Computed values

When the (11$\bar{2}$0) surface of AlCuSe$_2$ (R3m) (d$_{slab}$ = 11.9 Å) is calculated with MACE-MPA-0 (machine-learned potential), the surface energy is 0.2 J/m2. When the (11$\bar{2}$0) surface of Ni$_3$PdPt$_2$ (P3m1) (d$_{slab}$ = 5.3 Å) is calculated with EAM (force field), the surface energy is 2.1 J/m2. We ran MEAM (force field) on the (100) surface of Cu$_3$Pt (I4/mmm) (d$_{slab}$ = 7.4 Å) and found that its surface energy is 1.7 J/m2. When the (110) surface of CsCl-type AlY (d$_{slab}$ = 7.6 Å) is calculated with PBEsol, the surface energy is 1.3 J/m2.